First-principles data

formula	symmetry	theory	remark	result
Ag3InAl2Se6	I-4	r2SCAN with spin–orbit coupling	The undoped crystal's own electrons and holes change the coefficient by 10 μV/K or more up to 10¹⁸ per cm³ at 900 K, and the second set's often at heavier doping and lower temperature too. Those values hang on the gap, and on giving electrons and holes the same relaxation time. r2SCAN usually makes a gap too narrow. HSE06 gives these bands a gap of 1.75 eV	undoped conductivity over relaxation time (600 K) 3.3e-05 ×10¹⁸ per Ω m s
alpha-tin monosulfide	Pnma, no. 62	HSE06 with spin–orbit coupling	-	undoped conductivity over relaxation time (c, 300 K) 3.6e-06 ×10¹⁸ per Ω m s